Computed values

formula; symmetry; system; method; remark; result
tetragonal ZrTaCN; P4/mmm; uniaxial [001] strain of -0.8%; r2SCAN; -; volume 11.6 Å³ per atom
anti-Ruddlesden-Popper Ba4Sb2O; -; -; SevenNet-l3i5 (machine-learned potential); -; formation energy -1.53 eV per atom
cubic Ba2ZrTiO6; Fm-3m; -; PBE; -; "lattice constant a 8.242 Å; density 6.048 g/cm³; mean distance to the nearest neighbour 2.197 Å; shortest distance from Zr to its first shell of neighbours 2.118 Å; longest distance from Zr to its first shell of neighbours 2.118 Å"
Sr2IrSnO6; P4/mmm; -; SevenNet-0 (machine-learned potential); without LO-TO splitting; highest zone-center phonon 710 cm⁻¹
rhombohedral manganese metagermanate; R3c; -3.6% (0001) biaxial strain; LDA; -; magnetic moment 0.00 μB per atom
tetragonal ordered CdSe0.5Te0.5; P-4m2; -; PBEsol; -; volume 30.8 Å³ per atom
tetragonal LiCuCl2; P4/mmm; -; PBE; doubtful; hole mass (harmonic mean over directions) 0.892 m_e
cubic europium monotelluride; Fm-3m; uniaxial [111] strain of +2%; WC; doubtful; "density of states within about 0.2 eV of the Fermi level 0.064 states/eV per atom; spin polarisation near the Fermi level 94.40 %"